ordered ScTe0.5S0.5 in R3m | PBEsol | electronic DOS in a window of about ±0.2 eV centered on the Fermi energy: 0.217 states/eV per atom | mean Fermi speed: 2.975 10⁵ m/s
Li2ZnGeO4 in Pmn21 | rigid-ion Morse (force field) (remark: without LO-TO splitting) | top zone-centre optical mode: 858 cm-1
Ag4ZnIn2 in C2/m | r2SCAN+SOC | calculated bandgap: 0.00 eV
SnGe11 in Pm, O_{i}^{0}, supercell size: 24 atoms | HSE06 | electronic DOS in a window of about ±0.4 eV centered on the Fermi energy: 0.015 states/eV per atom
Hf3Si2, slab cut parallel to the (101) plane, approx. thickness 8 Å, Zr instead of the outermost Hf | PBEsol | calculated bandgap: 0.00 eV
Cs3MoO3F3 in R3, Ta_{Mo}, 1 of 4 replaced | HSE06 | calculated largest spacing between adjacent energy levels near the Fermi level: 3.528 eV | calculated energy of the lowest unoccupied state relative to the highest occupied state: 1.591 eV | total spin moment per cell: 1 Bohr magnetons | highest spin moment of any atom: 0.351 Bohr magnetons
Ag2PbGeS4 in Ama2, neutral Ge-on-Pb antisite, 32-atom cell | r2SCAN | mean outward displacement of first-shell atoms from the defect site: -0.058 Å | maximum host-atom displacement Δr_max: 0.694 Å
FePt4Pd4 in I4/mmm, C_{i}^{0}, supercell size: 27 atoms | r2SCAN (remark: doubtful) | total spin moment per cell: 18.06 Bohr magnetons
(100) YRh2Sn surface in I4/mmm, film thickness 11.1 Å | TM | work function φ: 3.68 eV
Zr3TiSb2As2 in P3m1, Ti_{Sb}^{0} (next to 3 Ti and 3 Zr), supercell size: 32 atoms | HSE06 | electronic DOS in a window of about ±0.4 eV centered on the Fermi energy: 0.432 states/eV per atom
ordered In0.5Ga0.5S in P63mc, ultrathin sheet, thickness 1 layer | rev-vdW-DF2 (remark: doubtful) | E_vac − E_CBM: 4.85 eV
Pd2Si in Fm-3m, Al substituting for Si, 1 in 8 | PBEsol | substitutional energy: -0.11 eV
Ca2CoMoO6 in I4/m | r2SCAN | calculated bandgap: 0.00 eV
CaTi2Ga4 in I4/mmm | SCAN+rVV10 | average volume per atom: 17.6 Å3/atom
Au2AgIn2Sn in P-4m2, Zn_{Au}, 1 of 8 replaced | HSE06 | electronic DOS in a window of about ±0.4 eV centered on the Fermi energy: 0.313 states/eV per atom
(110) RbNbS3 surface in Cmc21, film thickness 12.2 Å | GAM | ionization potential: 4.58 eV
stannite Cu2HgSnS4, Cd_{Cu}, dopant: Cd, 12.5% | r2SCAN | cell length a: 5.661 Å | lattice parameter c: 11.00 Å | mean dopant–neighbour distance over the 4 closest atoms: 2.541 Å | relative change in mean atomic volume: 3.247 %
La3Pt4Ga4 in C2/m, Zn_{Pt} (6-fold site), 1 of 12 replaced | PBEsol | electronic DOS in a window of about ±0.4 eV centered on the Fermi energy: 0.497 states/eV per atom
K2Li2SSe in P4mm, N_{S}, 1 of 4 replaced | HISS | calculated largest spacing between adjacent energy levels near the Fermi level: 2.756 eV | calculated energy of the lowest unoccupied state relative to the highest occupied state: 2.756 eV | total spin moment per cell: 1 Bohr magnetons | highest spin moment of any atom: 0.715 Bohr magnetons
Ga5As4Sb in I-4m2, (100) surface, 6.1 Å film | r2SCAN | surface energy γ: 0.71 J/m2
Ta2Mo5 in R-3m, (10-11) surface, 7.6 Å film | HSE12s (remark: doubtful: it includes the strain energy of another functional's geometry) | surface energy γ: 3.66 J/m2
(010) HfNb11 surface in Cmmm, film thickness 7.0 Å | HSE06 | work function φ: 4.77 eV
HfTiS2Se2 in P3m1, N_{S} (site 2 of 4), 1 of 12 replaced | HSE06+D3(BJ) (remark: doubtful: it includes the strain energy of another functional's geometry) | substitutional energy: 1.34 eV
(001) Hf3Nb2C3N2 surface in I4/mmm, film thickness 11.3 Å | HSE06 (remark: doubtful: it includes the strain energy of another functional's geometry) | surface energy γ: 2.27 J/m2
(010) Hf4NbC2N3 surface in Cm, film thickness 9.0 Å | r2SCAN+D3(BJ) | surface energy γ: 2.07 J/m2
BaCu2HfSe4 in I222 | MACE-MPA-0 (machine-learned potential) | formation energy: -1.00 eV per atom
InGaAl2O6 in R-3, Ti_{In}, 1 of 4 replaced | TASK | total spin moment per cell: 1 Bohr magnetons | highest spin moment of any atom: 0.935 Bohr magnetons
BaCaMnTe3 in Cmcm, As_{Te} (6-fold site), 1 of 18 replaced | WC (remark: not the ground state) | total spin moment per cell: 29 Bohr magnetons | highest spin moment of any atom: 4.313 Bohr magnetons
(010) BaAs3 surface in P21/c, film thickness 7.8 Å | PBEsol | ionization potential: 3.83 eV
BaCaCu2Si2 in P-3m1, neutral Ca interstitial, 24-atom cell | optPBE-vdW | electronic DOS in a window of about ±0.4 eV centered on the Fermi energy: 0.517 states/eV per atom
CoPt2Ni in Pmm2, (110) surface, 6.5 Å film | PBEsol | surface energy γ: 2.02 J/m2
Cs3VO2S2 in Imm2 | r2SCAN (remark: doubtful: it relaxed to a cell whose proportions differ from the given one's by over 8%) | electron effective mass m*: 2.42 m_e